LaInO3 (R3c); r2SCAN meta-GGA; E_b (hydrogenic donor) 17.8 meV; orbit radius of a donor electron in the hydrogenic model 17.7 Å; total (electronic + ionic) dielectric constant ε_0 for screening of a point charge 22.7
tetragonal CsAu3Ga4 (P4/mmm); r2SCAN+rVV10; bulk modulus B_0 28 GPa
NaSc5Ir4Au2 (P4/mmm); DFT (PBEsol); bulk modulus B_0 111 GPa
orthorhombic Mg2ZnTe3 (Imm2); a search for surface states (r2SCAN+rVV10) (remark: may differ on a face or cut of like energy); calculated total extent of surface states into the band gap 0.01 eV; calculated in-gap extent of occupied surface states above the bulk VBM 0.01 eV; calculated intrusion of empty surface bands into the bulk gap 0.00 eV
tetragonal Fe3Pt (P4/mmm); r2SCAN meta-GGA; theoretical density 11.70 g cm⁻³; energy relative to the most stable decomposition products 28 meV atom⁻¹; cohesion energy 5.10 eV atom⁻¹; D(E_F) 0.44 per eV per atom
orthorhombic NbAl (Cmmm); r2SCAN meta-GGA; formation energy of the most stable exchange antisite pair 0.99 eV
monoclinic Si2O3S2 (C2/c); r2SCAN meta-GGA; heat of formation -2.0 eV atom⁻¹
trigonal HfTi2Ru3 (P-3m1); r2SCAN meta-GGA; bulk modulus B_0 220 GPa
triclinic Ni3CrO4(SO4)2 (P-1); r2SCAN+rVV10; heat of formation -1.5 eV atom⁻¹
rhombohedral Zr3W2N6 (R-3m); r2SCAN meta-GGA; heat of formation -1.0 eV atom⁻¹
tetragonal Sr2Zr11CdAl2Bi2 (I4/mmm); DFT (PBEsol); heat of formation -0.4 eV atom⁻¹
monoclinic Ca7Cu16NiO32 (C2); r2SCAN+U; calculated energy band gap 0.8 eV
chalcopyrite zinc silicon arsenide; r2SCAN meta-GGA; optical dielectric constant calculated with r2SCAN 10.98; vs experimental value: electronic permittivity 10.475 (along c)
tetragonal V2Re (P42/mnm), (100) surface plane; r2SCAN meta-GGA; electron work function 4.5 eV
orthorhombic LaBi2Cu3O3S3 (Pmmn), (012) surface plane; r2SCAN meta-GGA; surface energy σ 0.6 J m⁻²
GdScN2 (R-3m); r2SCAN meta-GGA (remark: the magnetic order is undecided); largest site-resolved magnetic moment 6.90 μ_B; net magnetization 1.53 T; magnitude of the spin polarisation of the Fermi-level density of states 100 %; FM stabilisation energy against the most favourable competing order 0.8 meV per magnetic atom
cubic CaYNi4 (F-43m), compare: mixture; LDA against the same mixture relaxed again; ΔE_LDA vs. competing-phase mixture -11 meV atom⁻¹
monoclinic Ta32Se5S8 (C2/m); r2SCAN+rVV10; magnetization M 0.0 Bohr magnetons per atom
hexagonal BaV2WO6 (P-62m); r2SCAN meta-GGA; heat of formation -2.7 eV atom⁻¹
rhombohedral CdSc2SeS3 (R-3m), (0001) surface plane; r2SCAN+rVV10; surface energy σ 0.9 J m⁻²
tetragonal Al4SnSb2Te (P-42m); r2SCAN meta-GGA; magnetization M 0.0 Bohr magnetons per atom
spinel zinc indate; r2SCAN meta-GGA; magnetization M 0.0 Bohr magnetons per atom
tetragonal lead(IV) sulfide (I4/mcm), (213) surface plane; r2SCAN meta-GGA; surface energy σ 0.3 J m⁻²
orthorhombic TaOsIr2 (Cmcm); r2SCAN meta-GGA; volume per atom 15 A^3/atom